Computed values

We ran r2SCAN+U+rVV10 on tetragonal Ag2FeI4 (#121) and found that its magnitude of ms(Fe) with SOC is 3.59 μ_B.

When trigonal Ba3In2PaO9 (#164) is calculated with r²SCAN, the magnitude of ms(O) with SOC is 0.08 μ_B and the total spin magnetic moment with spin-orbit coupling is 0.76 μB per formula unit.